Calculated properties

Compound, Space group, Functional, Result
β-lithium boron nitride, -, r²SCAN, bulk over shear modulus 1.77; longitudinal sound speed 8.04 km/s; transverse sound speed 4.56 km/s; mean sound speed 5.07 km/s; Debye temperature 719 K; minimum lattice thermal conductivity 2.2 W/(m K)
AlCl₆KPb, #149, r²SCAN shifted to the HSE06 gap with spin–orbit coupling, refractive index at long wavelengths 1.79; electronic permittivity 3.20; refractive index at 589 nm 1.83; birefringence at long wavelengths 0.081; birefringence at 589 nm 0.092; Abbe number 25
TiCuAl, Cmcm, r²SCAN, mean spins with what they induce (Ti) 0.27 μB
Hf₃In₂Zr₂, #12, r²SCAN, states at the Fermi level 0.75 per eV per atom
RhSeTe₂Y₄, #10, r²SCAN+rVV10, permittivity at 633 nm (ε1) 8.9; permittivity at 633 nm (ε2) 4.5
ordered TiIn₀.₅Ga₀.₅, #123, r²SCAN, mean interband ε2 from 800 to 2500 nm 21
TiVIr2, P4/mmm, r²SCAN, volume 14.4 Å³/atom
As₄Ca₂CeHf, #10, r²SCAN shifted to the HSE06 gap, refractive index at long wavelengths 4.20; electronic permittivity 17.6; refractive index at 589 nm 3.25; birefringence at long wavelengths 0.634; birefringence at 589 nm 0.227; onset of direct absorption at 1 per μm 0.71 eV